According to DFT (PBE), TiRuIr2O8 (space group Cmm2) (uniaxial strain ∥ [010]: -0.8%) has an a-axis length of 6.449 Å, a cell parameter along the b axis of 6.442 Å, a c lattice constant of 6.247 Å, a density ρ of 8.464 g/cm³, an average nearest-neighbor distance ⟨dNN⟩ of 1.970 Å and a minimum first-shell coordination distance d_min of O of 1.955 Å. At the DFT (PBEsol) level, BaSrZr2O6 (space group Amm2) (uniaxial strain ∥ [001]: -2.4%) shows an a-axis length of 8.336 Å, a cell parameter along the b axis of 5.927 Å, a c lattice constant of 5.753 Å, a density ρ of 5.882 g/cm³, an average nearest-neighbor distance ⟨dNN⟩ of 2.229 Å and a minimum first-shell coordination distance d_min of Zr of 2.059 Å. According to r2SCAN meta-GGA, SrCaGaTaO6 (space group I-4) (+2.4% biaxial strain in the (001) plane) has an a-axis length of 5.629 Å, a c lattice constant of 7.784 Å, a density ρ of 6.388 g/cm³, an average nearest-neighbor distance ⟨dNN⟩ of 2.085 Å, a minimum first-shell coordination distance d_min of O of 1.926 Å and a distance from oxygen to the furthest atom in its first coordination sphere of 2.040 Å. According to rev-vdW-DF2, MoSeTe (space group P63mc) has an a-axis length of 3.419 Å, a c lattice constant of 13.49 Å, a density ρ of 7.356 g/cm³, an average nearest-neighbor distance ⟨dNN⟩ of 2.610 Å, a minimum first-shell coordination distance d_min of Mo of 2.554 Å and a distance from molybdenum to the furthest atom in its first coordination sphere of 2.723 Å. At the DFT (PBE) level, CsGeI2Br (space group Pmmm) shows an a-axis length of 4.478 Å, a cell parameter along the b axis of 5.546 Å, a c lattice constant of 8.190 Å, a density ρ of 4.403 g/cm³ and an average nearest-neighbor distance ⟨dNN⟩ of 3.154 Å. At the DFT (PBEsol) level, SbNbAs2I2 (space group Imm2) shows an a-axis length of 7.639 Å, a cell parameter along the b axis of 8.498 Å, a c lattice constant of 11.10 Å, a density ρ of 5.698 g/cm³ and an average nearest-neighbor distance ⟨dNN⟩ of 2.683 Å. According to PBE+U, CoFe2V2O8 (space group Cmce) has an a-axis length of 6.122 Å, a cell parameter along the b axis of 11.97 Å and a c lattice constant of 8.395 Å. According to DFT (PBE), Cd4SSe2Te (space group Cm) (-2% uniaxial strain along [010]) has an a-axis length of 14.61 Å, a cell parameter along the b axis of 4.313 Å, a c lattice constant of 7.681 Å, a density ρ of 5.340 g/cm³, an average nearest-neighbor distance ⟨dNN⟩ of 2.640 Å and a minimum first-shell coordination distance d_min of Se of 2.672 Å. At the r2SCAN meta-GGA level, PdAuSn8 (space group C222) (under biaxial strain of -1.5% in the (100) plane) shows an a-axis length of 6.615 Å, a cell parameter along the b axis of 11.66 Å, a c lattice constant of 6.360 Å, a density ρ of 8.480 g/cm³, an average nearest-neighbor distance ⟨dNN⟩ of 2.811 Å and a minimum first-shell coordination distance d_min of Pd of 2.798 Å. At the DFT (PBEsol) level, MnZn3 (space group P6_3/mmc) (uniaxial strain ∥ [1-100]: +1%) shows an a-axis length of 5.390 Å, a c lattice constant of 4.257 Å, a density ρ of 7.843 g/cm³, an average nearest-neighbor distance ⟨dNN⟩ of 2.623 Å, a minimum first-shell coordination distance d_min of Mn of 2.620 Å and a distance from manganese to the furthest atom in its first coordination sphere of 2.701 Å. Experimentally, unstrained MnZn3 (ε', Ni3Sn type, P63/mmc) has a = 2.75 Å (hcp subcell, metastable quenched phase). According to DFT (PBE), In2Ga3As5 (space group R3m) (-2% biaxial strain in the (0001) plane) has an a-axis length of 4.110 Å, a c lattice constant of 51.95 Å, a density ρ of 5.333 g/cm³, an average nearest-neighbor distance ⟨dNN⟩ of 2.522 Å, a minimum first-shell coordination distance d_min of In of 2.592 Å and a distance from indium to the furthest atom in its first coordination sphere of 2.669 Å. At the r2SCAN meta-GGA level, Pb2SnSeTe2 (space group Imm2) shows an a-axis length of 4.490 Å, a cell parameter along the b axis of 6.369 Å, a c lattice constant of 13.62 Å, a density ρ of 7.396 g/cm³, an average nearest-neighbor distance ⟨dNN⟩ of 3.080 Å and a minimum first-shell coordination distance d_min of Sn of 3.093 Å.